Computed values

In-Ga-Zn oxide (amorphous, 5:1:3 metal atomic ratio), O atom (neighbours Zn at 1.88 Å (which has 4 O), Zn at 1.91 Å (4 O), In at 2.07 Å (5 O); 3.73 Å from the defect) at an O vacancy (charge 0; the missing O was bonded to 3 In; nearest metals In at 2.0 Å, Zn at 2.2 Å, In at 2.4 Å, In at 2.5 Å and In at 2.9 Å)
functional: HSE06 on r2SCAN geometries
remark: such values missed their lab check; a learned potential made the glass; the structure isn't a minimum in HSE06; it may ionize in a larger cell
¹⁷O quadrupole coupling C_Q (eQV_zz/h): 4.55 MHz
quadrupolar asymmetry: 0.75

a-InGaZnO4, O atom (bonded to 3 In and 1 Zn; 3.74 Å from the defect) at interstitial H (charge -1; as H on metal; nearest metals In at 1.8 Å, Zn at 2.0 Å, Ga at 2.9 Å, Ga at 3.0 Å and Ga at 3.2 Å)
functional: LAK on r2SCAN geometries
remark: such values missed their lab check; a learned potential made the glass; usually not the lowest form at this charge; includes a lasting rearrangement of the glass
¹⁷O quadrupole coupling C_Q (eQV_zz/h): -2.30 MHz

In-Ga-Zn oxide (amorphous, 2:2:1 metal atomic ratio), O atom (bonded to 1 In, 2 Ga and 1 Zn at 1.88 to 2.55 Å), defect-free, melt-quenched sample 7
functional: HSE06 on r2SCAN geometries
remark: such values missed their lab check; a learned potential made the glass
¹⁷O quadrupole coupling C_Q (eQV_zz/h): 3.12 MHz

In-Ga-Zn oxide (amorphous, 1:4:1 metal atomic ratio), O atom (bonded to 2 Ga and 2 Zn at 1.81 to 2.14 Å), defect-free, melt-quenched sample 1
functional: r2SCAN with semicore states
remark: such values missed their lab check; a learned potential made the glass
¹⁷O quadrupole coupling C_Q (eQV_zz/h): 2.18 MHz

amorphous In-Zn oxide (In:Zn = 1:1), O atom (bonded to 3 In and 1 Zn at 2.07 to 2.20 Å), defect-free, quenched sample 3
functional: LAK on r2SCAN geometries
remark: such values missed their lab check; a learned potential made the glass; the sign means little, as η is near 1
¹⁷O quadrupole coupling C_Q (eQV_zz/h): 1.16 MHz

amorphous oxide of In and Zn in the atomic ratio 1:3, O atom (bonded to 4 Zn; 3.30 Å from the defect) at an O vacancy (charge 0; the missing O was bonded to 2 In and 1 Zn; nearest metals Zn at 1.6 Å, In at 1.9 Å, In at 2.3 Å, Zn at 2.7 Å and Zn at 3.1 Å)
functional: r²SCAN
remark: such values missed their lab check; a learned potential made the glass; it may ionize in a larger cell
¹⁷O quadrupole coupling C_Q (eQV_zz/h): -2.71 MHz
quadrupolar asymmetry: 0.49

amorphous In-Ga oxide (In:Ga = 1:1), O atom (bonded to 1 In and 3 Ga at 1.90 to 2.16 Å), defect-free, quenched sample 3
functional: HSE06 on r2SCAN geometries
remark: such values missed their lab check; a learned potential made the glass
¹⁷O quadrupole coupling C_Q (eQV_zz/h): 2.11 MHz

In-Ga-Zn oxide (amorphous, 1:1:2 metal atomic ratio), O atom (bonded to 2 In and 1 Ga at 1.83 to 2.16 Å), defect-free, melt-quenched sample 4
functional: HSE06 on r2SCAN geometries
remark: such values missed their lab check; a learned potential made the glass; the sign means little, as η is near 1
¹⁷O quadrupole coupling C_Q (eQV_zz/h): -4.47 MHz

amorphous In2O3, O atom (bonded to 3 In at 2.09 to 2.24 Å), defect-free, quenched sample 3
functional: HSE06 on r2SCAN geometries
remark: such values missed their lab check; a learned potential made the glass; the sign means little, as η is near 1
¹⁷O quadrupole coupling C_Q (eQV_zz/h): -4.75 MHz

amorphous oxide of In and Zn in the atomic ratio 5:1, O atom (bonded to 4 In and 1 Zn; 2.87 Å from the defect) at interstitial H (charge -1; as H on metal; nearest metals In at 1.9 Å, In at 1.9 Å, Zn at 2.8 Å, Zn at 2.9 Å and In at 3.1 Å)
functional: r²SCAN
remark: such values missed their lab check; a learned potential made the glass; usually not the lowest form at this charge; includes a lasting rearrangement of the glass
¹⁷O quadrupole coupling C_Q (eQV_zz/h): 1.64 MHz
quadrupolar asymmetry: 0.87

amorphous oxide of In and Zn in the atomic ratio 1:2, O atom (bonded to 1 In and 2 Zn at 1.90 to 2.10 Å), defect-free, melt-quenched sample 1
functional: LAK on r2SCAN geometries
remark: such values missed their lab check; a learned potential made the glass
¹⁷O quadrupole coupling C_Q (eQV_zz/h): 3.34 MHz

amorphous In-Ga oxide (In:Ga = 1:5), O atom (bonded to 2 In and 1 Ga; 3.94 Å from the defect) at interstitial H (charge +1; as a hydroxyl; nearest metals Ga at 2.3 Å, Ga at 2.4 Å, Ga at 2.5 Å, In at 3.1 Å and In at 3.2 Å)
functional: HSE06 on r2SCAN geometries
remark: such values missed their lab check; a learned potential made the glass
¹⁷O quadrupole coupling C_Q (eQV_zz/h): 5.45 MHz

In-Ga-Zn oxide (amorphous, 4:2:3 metal atomic ratio), O atom (bonded to 1 In, 1 Ga and 1 Zn; 3.57 Å from the defect) at interstitial H (charge +1; as a hydroxyl; nearest metals Ga at 2.4 Å, In at 2.7 Å, Ga at 2.8 Å, In at 2.8 Å and In at 2.8 Å)
functional: HSE06 on r2SCAN geometries
remark: such values missed their lab check; a learned potential made the glass
¹⁷O quadrupole coupling C_Q (eQV_zz/h): 5.79 MHz

In-Ga-Zn oxide (amorphous, 2:1:2 metal atomic ratio), O atom (bonded to 2 In and 1 Zn; 3.31 Å from the defect) at interstitial H (charge -1; as a hydroxyl; nearest metals In at 2.6 Å, Zn at 2.7 Å, In at 2.7 Å, In at 2.7 Å and In at 2.8 Å)
functional: HSE06 on r2SCAN geometries
remark: such values missed their lab check; a learned potential made the glass; it may ionize in a larger cell; metals trap two of the electrons, and in HSE06 such forms are almost never as stable as charge +1; includes a lasting rearrangement of the glass
¹⁷O quadrupole coupling C_Q (eQV_zz/h): 4.51 MHz

In-Ga-Zn oxide (amorphous, 2:1:1 metal atomic ratio), O atom (bonded to 1 In, 1 Ga and 2 Zn; to 1 In, 1 Ga and 1 Zn without the defect; 2.70 Å from the defect) at an O vacancy holding two H (charge 0; as two H on metals; the missing O was bonded to 3 In and 1 Zn; nearest metals In at 2.0 Å, In at 2.2 Å, In at 2.3 Å, Zn at 3.1 Å and Ga at 3.6 Å)
functional: LAK on r2SCAN geometries
remark: such values missed their lab check; a learned potential made the glass; the sign means little, as η is near 1
¹⁷O quadrupole coupling C_Q (eQV_zz/h): -2.45 MHz

In-Ga-Zn oxide (amorphous, 2:1:3 metal atomic ratio), O atom (bonded to 2 In and 1 Zn; to 2 In and 2 Zn without the defect; 3.78 Å from the defect) at interstitial H (charge +1; as a hydroxyl; nearest metals Zn at 2.3 Å, Zn at 2.4 Å, Ga at 2.5 Å, In at 2.9 Å and In at 2.9 Å)
functional: r²SCAN
remark: such values missed their lab check; a learned potential made the glass
¹⁷O quadrupole coupling C_Q (eQV_zz/h): 3.51 MHz
quadrupolar asymmetry: 0.21

In-Ga-Zn oxide (amorphous, 5:1:6 metal atomic ratio), O atom (bonded to 4 Zn at 1.93 to 2.10 Å), defect-free, melt-quenched sample 1
functional: HSE06 on r2SCAN geometries
remark: such values missed their lab check; a learned potential made the glass
¹⁷O quadrupole coupling C_Q (eQV_zz/h): 1.24 MHz

amorphous In-Zn oxide (In:Zn = 2:1), O atom (bonded to 1 In and 2 Zn; 3.52 Å from the defect) at an O vacancy holding one H (charge +1; as H on metal; the missing O was bonded to 2 In and 2 Zn; nearest metals In at 2.1 Å, Zn at 2.2 Å, Zn at 2.6 Å, In at 2.6 Å and Zn at 3.3 Å)
functional: LAK on r2SCAN geometries
remark: such values missed their lab check; a learned potential made the glass
¹⁷O quadrupole coupling C_Q (eQV_zz/h): 4.49 MHz

amorphous In-Ga-Zn oxide (In:Ga:Zn = 1:3:6), O atom (bonded to 2 Ga and 1 Zn; 2.93 Å from the defect) at an O vacancy holding one H (charge +1; as H on metal; the missing O was bonded to 1 Ga and 3 Zn; nearest metals Ga at 1.7 Å, Zn at 2.1 Å, Zn at 2.4 Å, Zn at 2.8 Å and Zn at 3.3 Å)
functional: HSE06 on r2SCAN geometries
remark: such values missed their lab check; a learned potential made the glass
¹⁷O quadrupole coupling C_Q (eQV_zz/h): 5.85 MHz

In-Ga-Zn oxide (amorphous, 3:2:1 metal atomic ratio), O atom (bonded to 2 In, 1 Ga and 1 Zn; to 1 In, 1 Ga and 1 Zn without the defect; 3.93 Å from the defect) at an O vacancy holding one H (charge -1; as H on metal; the missing O was bonded to 2 In and 2 Ga; nearest metals In at 2.0 Å, In at 2.3 Å, Ga at 2.3 Å, Ga at 2.3 Å and In at 2.9 Å)
functional: LAK on r2SCAN geometries
remark: such values missed their lab check; a learned potential made the glass; it may ionize in a larger cell; metals trap two of the electrons, and in HSE06 such forms are almost never as stable as charge +1; the sign means little, as η is near 1
¹⁷O quadrupole coupling C_Q (eQV_zz/h): -2.14 MHz

In-Ga-Zn oxide (amorphous, 3:1:1 metal atomic ratio), O atom (bonded to 3 In and 1 Zn at 2.00 to 2.45 Å), defect-free, melt-quenched sample 1
functional: HSE06 on r2SCAN geometries
remark: such values missed their lab check; a learned potential made the glass
¹⁷O quadrupole coupling C_Q (eQV_zz/h): 2.52 MHz

amorphous oxide of Ga and Zn in the atomic ratio 1:2, O atom (bonded to 1 Ga and 3 Zn at 1.85 to 2.26 Å), defect-free, melt-quenched sample 2
functional: r²SCAN
remark: such values missed their lab check; a learned potential made the glass
¹⁷O quadrupole coupling C_Q (eQV_zz/h): 2.23 MHz
quadrupolar asymmetry: 0.78

amorphous In-Ga-Zn oxide (In:Ga:Zn = 2:3:1), O atom (bonded to 2 In and 2 Ga; 2.85 Å from the defect) at interstitial H (charge -1; as H on metal; nearest metals In at 1.8 Å, In at 2.1 Å, Ga at 2.9 Å, In at 3.0 Å and Ga at 3.4 Å)
functional: LAK on r2SCAN geometries
remark: such values missed their lab check; a learned potential made the glass; usually not the lowest form at this charge
¹⁷O quadrupole coupling C_Q (eQV_zz/h): 3.34 MHz

In-Ga-Zn oxide (amorphous, 3:1:2 metal atomic ratio), O atom (bonded to 4 In at 2.12 to 2.26 Å), defect-free, melt-quenched sample 7
functional: HSE06 on r2SCAN geometries
remark: such values missed their lab check; a learned potential made the glass
¹⁷O quadrupole coupling C_Q (eQV_zz/h): -1.61 MHz

amorphous oxide of Ga and Zn in the atomic ratio 2:1, O atom (bonded to 1 Ga and 3 Zn; 3.75 Å from the defect) at interstitial H (charge -1; as H on metal; nearest metals Zn at 1.7 Å, Zn at 1.8 Å, Zn at 1.9 Å, Ga at 3.1 Å and Ga at 3.5 Å)
functional: r²SCAN
remark: such values missed their lab check; a learned potential made the glass; usually not the lowest form at this charge; includes a lasting rearrangement of the glass
¹⁷O quadrupole coupling C_Q (eQV_zz/h): 3.30 MHz
quadrupolar asymmetry: 0.31

In-Ga-Zn oxide (amorphous, 1:1:4 metal atomic ratio), O atom (bonded to 1 In and 2 Zn; 3.47 Å from the defect) at interstitial H (charge +1; as a hydroxyl; nearest metals Zn at 2.4 Å, Zn at 2.4 Å, Zn at 2.5 Å, Zn at 2.7 Å and Zn at 2.8 Å)
functional: HSE06 on r2SCAN geometries
remark: such values missed their lab check; a learned potential made the glass
¹⁷O quadrupole coupling C_Q (eQV_zz/h): 4.05 MHz

In-Ga-Zn oxide (amorphous, 1:2:1 metal atomic ratio), O atom (bonded to 1 In, 1 Ga and 2 Zn at 1.89 to 2.20 Å), defect-free, melt-quenched sample 1
functional: HSE06 on r2SCAN geometries
remark: such values missed their lab check; a learned potential made the glass
¹⁷O quadrupole coupling C_Q (eQV_zz/h): -2.81 MHz

amorphous In-Ga-Zn oxide (In:Ga:Zn = 1:3:2), O atom (bonded to 1 In, 2 Ga and 1 Zn at 1.88 to 2.37 Å), defect-free, quenched sample 5
functional: HSE06 on r2SCAN geometries
remark: such values missed their lab check; a learned potential made the glass
¹⁷O quadrupole coupling C_Q (eQV_zz/h): 3.98 MHz

amorphous oxide of In and Ga in the atomic ratio 2:1, O atom (bonded to 2 In and 2 Ga at 1.83 to 2.50 Å), defect-free, melt-quenched sample 2
functional: r²SCAN
remark: such values missed their lab check; a learned potential made the glass
¹⁷O quadrupole coupling C_Q (eQV_zz/h): -3.13 MHz
quadrupolar asymmetry: 0.16

a-Ga2O3, O atom (bonded to 4 Ga at 1.83 to 2.24 Å), defect-free, melt-quenched sample 3
functional: HSE06 on r2SCAN geometries
remark: such values missed their lab check; a learned potential made the glass
¹⁷O quadrupole coupling C_Q (eQV_zz/h): -4.31 MHz